Calculated properties

bare Ta(110), reaction SiH3(NiPr2) → SiH3* + NiPr2* (dissociative adsorption), 1.23 nm² cell by r2SCAN+rVV10 (remark: not checked against measurements) -> adsorption energy of the reactant before it reacts (negative values mean binding) -2.97 eV, reaction energy ΔE, separated reactants → product, at the most favorable site found -3.60 eV
HF-induced Ge–O bond scission in GeF₃-OSi(OH)₃ (a cluster representing germanium silicate) in water, microsolvated by 3 extra waters, 1 mol/L etchant, associative route by PBE0-D3(BJ)/SMD//B3LYP-D4 (remark: this method missed its lab check) -> G_rel of the reactant complex (RC) at 25 °C, with the infinitely separated reactants set to zero 14.6 kJ mol⁻¹, Gibbs free energy at 25 °C of adduct intermediate Int1 referenced to the infinitely separated reactants -9.2 kJ mol⁻¹, ΔG(TS2, Ge–F formation + H transfer) vs. separated reactants at 25 °C -1.0 kJ mol⁻¹, second-intermediate free energy referenced to the free reactants (adduct, 25 °C) -37.6 kJ mol⁻¹, relative free energy ΔG of the adduct INT3 at 25 °C with the separated reactants as reference -44.5 kJ mol⁻¹, G_rel of TS4 (Ge-O scission, H transfer, T = 25 °C, isolated reactants as zero) -5.7 kJ mol⁻¹
slab of GaN with Si₃N₄-covered polar faces, Ga atom (bonded to 3 N at 1.94 to 1.97 Å; 1.9 Å from the defect's centre; 4.0 Å into the GaN from the interface at the N face (000-1) of GaN) at an N vacancy (charge +1; 3.3 Å into the GaN from the interface at the N face (000-1) of GaN) in a stack by HSE06 (remark: one small model of the interface) -> gallium partial atomic charge (IAO scheme, ground state) 0.62 e
IGZO (InGaZnO₄) in P2/m, #10, F-Li pair (F_{O}–Li_{Zn}), with an ordered cation distribution, O site with local environment 3 In + 1 Zn, mean neighbour distance 2.12 Å, net spin moment 1 μB when the charge is +1 and 0 μB when it is 0, in a metastable geometry when it is +1 by DD-r2SCAN (remark: such values missed their lab check) -> E_em for electron capture at q = +1 (vertical, if radiative) 1.90 eV, vertical photoionisation energy for hole release from charge state +1 2.18 eV
acid dissociation [Sn(C₃H₂O₄)(H₂O)₂] ⇌ [Sn(C₃H₂O₄)(OH)]⁻ + H₂O + H⁺ in aqueous solution, ligand, in any protonation state: malonate by DLPNO-CCSD(T)/CBS//B3LYP-D4 plus ωB97M-V/SMD solvation with no outer waters and a literature proton hydration energy (remark: the same calculation in ωB97M-V/SMD missed its lab check; the method's mean absolute error on like measurements is 4.4 log units) -> acidity constant pK_a at 25 °C 2.6
tetragonal (P42/nmc) HfO2 with Sr on 6.25% of the cation sites and W on 6.25% of the cation sites, stress-free, one quasi-random Hf28Sr2W2O64 cell by HSE06 (remark: not checked against measurements; the tetragonal cell is distorted, and is tetragonal only on average) -> smallest pseudocubic lattice constant 5.127 Å, intermediate pseudocubic lattice constant 5.141 Å, max(a_pc, b_pc, c_pc) 5.164 Å
bare wurtzite ZnO(10-10), ordered monolayer of the carboxylic acid C8H8O2 (R-COOH → RCOO* + H*, R = benzyl, H* on a surface anion), 3.98 molecules/nm², 2 per cell by rev-vdW-DF2 -> number of adsorbate–surface bonds averaged over the molecules 1.5 per molecule, mean bonding distance between oxygen in the molecule and zinc in the surface 1.97 Å
gaseous InH2(OEt), name: ethoxodihydridoindium by binary-encounter-Bethe (BEB) theory on G0W0 levels//ωB97X-D3(BJ) (remark: this method missed its lab check) -> maximum total ionisation cross section by electron impact 13.0 Å²